{"formula": "Y2OS2", "sg": "C2/m", "xc": "the RPA on formation and cohesion (on r2SCAN's orbitals)", "compound formation energy from RPA total energies [eV per atom]": -2.88, "E_coh (RPA) [eV per atom]": 6.17}